Calculated properties

crystal & system & functional & remark & result \\
\hline
a-InGaZnO$_4$ surface at a coverage of 6.9 OH/nm² & band of the O-H stretch of OH bonded to Ga and In (one mode per cell) at the reacting site before the step O-H* + Si2Cl6 → O-Si(SiCl3)Cl2* + HCl (SiCl3 = trichlorosilyl), supercell cross-section 1.2 nm² & r²SCAN+rVV10 & not checked against measurements; one small patch, and a learned potential made the glass & per-cell infrared absorption intensity for light polarized normal to the surface 13 km/mol \\
(101)-oriented alpha-cristobalite SiO$_2$ with 4.9 Q3 Si-OH surface sites per nm² & band of the rock of CH3 bonded to Ga (the lower in wavenumber of 2 such; 2 modes per cell) at the reacting site after the step Hf-O-H* + GaMe3 → Hf-O-GaMe2* + CH4 (earlier: HfCl4 binds at O-H and loses Cl as HCl, then H2O replaces the grafted group's Cl with OH, releasing HCl (three times)), supercell cross-section 1.6 nm² & DFT (PBEsol) & not checked against measurements; the product may have lower forms & per-cell infrared absorption intensity for light polarized normal to the surface 32 km/mol \\
bare Mo(110) & band of the C-C stretch of C bonded to three C and Mo (mixed with the bend of CH bonded to two C and three Mo; one mode per cell) at the reacting site after the step Pt(MeCp)Me3 → Pt(MeCp)Me2* + Me*, 1.1 nm² cell & rev-vdW-DF2 & not checked against measurements; other bonds also changed, which the equation doesn't show; the product may have lower forms & per-cell infrared absorption intensity for light polarized normal to the surface 0.3 km/mol \\
hydrogen-covered 2×1 silicon (001) surface & band of the bend of SiH bonded to two Si and Sn (the higher in wavenumber of 2 such; one mode per cell) at the reacting site after the step H* + H* → H2(g) (at neighbouring atoms of two dimers in one row (Si-H and Sn-H)), supercell cross-section 2.4 nm² & DFT (PBEsol) & not checked against measurements; the product may have lower forms & per-cell infrared absorption intensity for light polarized normal to the surface 0.0 km/mol \\
clean (111) surface of iridium & band of the up-and-down vibration of H bonded to three Ir (one mode per cell) at the reacting site before the step F* + H* → HF (earlier: HF dissociates at a bond to H), supercell cross-section 1.0 nm² & DFT (PBEsol) & not checked against measurements & per-cell infrared absorption intensity for light polarized normal to the surface 0.3 km/mol \\
β-Si3N4(0001) with 6.0 NH2 and 6.0 NH per nm² & band of the wag of NH2 bonded to Hf and Si (the lower in wavenumber of 2 such; one mode per cell) at the reacting site before the step N-HfCl(NH2)2* + NH3 → N-Hf(NH2)3* + HCl (earlier: HfCl4 binds at N-H and loses Cl as HCl, then NH3 replaces the grafted group's Cl with NH2, releasing HCl (twice)), 1.5 nm² cell & DFT (PBEsol) & not checked against measurements; rough, from few k-points & IR intensity per cell summed over both in-plane directions 220 km/mol \\
clean (0001) surface of ruthenium & band of the antisymmetric deformation of CH3 bonded to Ru and Si (the lower in wavenumber of 2 such; 2 modes per cell) at the reacting site after the step SiHMe3 → SiMe3* + H*, supercell cross-section 1.0 nm² & r²SCAN+rVV10 & not checked against measurements; the product may have lower forms & per-cell infrared absorption intensity for light polarized normal to the surface 1.8 km/mol \\
hydroxylated m-HfO$_2$($\bar{1}$11) surface (OH coverage: 2.3 nm⁻² terminal, 2.3 nm⁻² bridging) & band of the symmetric Hf-O stretch of OH bonded to two Hf (mixed with the bend of OH bonded to two Hf; Hf-O stretch of OH bonded to two Hf; 2 modes per cell) at the reacting site before the step O-H* + O-HfCl3* → (O)2HfCl2* + HCl (earlier: HfCl4 binds at O-H and loses Cl as HCl), supercell cross-section 1.3 nm² & r²SCAN+rVV10 & not checked against measurements; less sure, as it couples to atoms that were held & per-cell infrared absorption intensity for light polarized normal to the surface 23 km/mol \\
hydroxylated α-Al2O3(1-102), with 4.1 terminal OH and 4.1 bridging OH per nm² & band of the O-H stretch of OH bonded to Al and Hf (the higher in wavenumber of 2 such; one mode per cell) at the reacting site after the step O-H* + HfCl4 → O-HfCl3* + HCl, 1.2 nm² cell & rev-vdW-DF2 & not checked against measurements; the product may have lower forms & per-cell infrared absorption intensity for light polarized normal to the surface 5.6 km/mol \\
pristine Ge(100) in the p(2×2) asymmetric-dimer structure & band of the skeletal bend at N bonded to two C and Ge (mixed with the Ge-N stretch of N bonded to two C and Ge; skeletal bend at Ge bonded to three Ge and N; one mode per cell) at the reacting site after the step Hf(NMe2)4 → Hf(NMe2)3* + NMe2*, supercell cross-section 1.3 nm² & r²SCAN+rVV10 & not checked against measurements; the product may have lower forms & per-cell infrared absorption intensity for light polarized normal to the surface 1.5 km/mol \\